Calculated properties

We ran r²SCAN on Ta3AsP2 (Imm2) and found that its average DOS within approximately ±0.4 eV of the Fermi level is 0.167 states/eV per atom.